First-principles data

Crystal, Space group, System, Method, Remark, Result
ZrSnSSe3, P3m1, at 2 GPa, mTASK, -, theoretical smallest direct gap 1.787 eV
Cd2InMgPd6Si2, R3m, -, PET-OMat-S (machine-learned potential), -, elastic stiffness constant C44 35.03 GPa; highest zone-center phonon frequency of the computed cell 388.9 cm^-1; Poisson's ratio (Voigt–Reuss–Hill average) 0.342; polycrystalline P-wave velocity 4.547 km/s; transverse elastic wave velocity in the polycrystal 2.230 km/s; Debye temperature ΘD from the average sound velocity 291.0 K
B2Ga2InSb5, R3m, -, PET-MAD-S 1.6 (machine-learned potential), -, elastic stiffness constant C44 33.44 GPa; Poisson's ratio (Voigt–Reuss–Hill average) 0.250; estimated Vickers hardness (empirical correlation) 5.214 GPa; polycrystalline P-wave velocity 4.226 km/s; transverse elastic wave velocity in the polycrystal 2.439 km/s; Debye temperature ΘD from the average sound velocity 274.6 K
AsCs8I2P, C2/m, -, LDA, -, incompressibility 10 GPa
ordered LiMg0.5Cd0.5Sb, P-4m2, -, PET-MAD-S 1.6 (machine-learned potential), -, atomic volume 24.6 Å³/atom
CuScTe2, R3m, -, r²SCAN, doubtful: the gap is so narrow that the bands may be inverted, electron effective mass 0.60 m_e
HfP2Pd2, P-3m1, -, HSEsol, -, theoretical energy band gap 0.00 eV
beta-KrF2, P42/mnm, -, DD-PBE0, -, theoretical smallest direct gap 7.574 eV
Mo4NbRu, Cmm2, -, PBEsol, -, atomic volume 15.4 Å³/atom
ordered In0.2Ga0.2Al0.6Sb, Imm2, -, PBEsol, -, hole effective mass (harmonic mean over directions) 0.108 m_e; G_VRH 27.41 GPa; aggregate Young's modulus Y (VRH) 69.74 GPa; Poisson's ratio (Voigt–Reuss–Hill average) 0.272; estimated Vickers hardness (empirical correlation) 4.139 GPa
CRu3Ti, Pm-3m, in the ZrRu3C lattice, PBEsol, -, resistivity ρ at 300 K 19.6 micro-ohm cm
Sr2ScTaO6, R-3, -, SevenNet-0+D3(BJ) (machine-learned potential), -, lowest zone-centre optic mode frequency (negative when imaginary) -26.95 cm^-1
Sr2K2AsPO8, Amm2, -, PBEsol, without LO-TO splitting, highest optical phonon frequency at Γ 1038 cm^-1
ordered NbSe1.5Te0.5, P-6m2, -, rVV10, -, atomic volume 24.2 Å³/atom
Ag2MgSr3, P4/mmm, -, r²SCAN+SOC, -, heat of formation -0.16 eV atom⁻¹
AgInGa4Te3SSe4, Cm, -, HSE06, -, highest zone-center phonon frequency of the computed cell 311.8 cm^-1; alloy formation enthalpy from the P-42m parent compounds AgInGa4S4Se4 and AgInGa4Te4Se4 3.43 meV per atom
Mg6S5Se, P-62m, -, PBEsol, -, theoretical energy band gap 3.14 eV
IrVZr, Imma, -, PBEsol, -, lowest zone-centre optic mode frequency (negative when imaginary) 112.2 cm^-1; λe-ph 0.430; electronic mean free path at T = 300 K 4.311 nm
In3Sc2Se6Y, C2/m, -, MACE-MPA-0 (machine-learned potential), -, transverse elastic wave velocity in the polycrystal 2.124 km/s; Debye temperature ΘD from the average sound velocity 233.4 K
Mg2Cd2SSe3, P3m1, "+2% biaxial strain in the (11-20) plane, other dimensions held", PBEsol, doubtful, average high-frequency dielectric constant 5.793; polarization-averaged long-wavelength refractive index 2.407
SrHfP2O8, C2/m, -, HISS, -, theoretical energy band gap 7.57 eV
GaPt2Zr, P63/mmc, -, mBEEF, -, atomic volume 16.7 Å³/atom
ordered In0.25Ga0.75Sb0.25As0.75, Amm2, -, EV93, -, theoretical smallest direct gap 0.376 eV
ordered Mg0.5Zn0.5S0.75Te0.25, Amm2, -3.6% uniaxial strain parallel to [010], PBE0+SOC, -, theoretical energy band gap 2.61 eV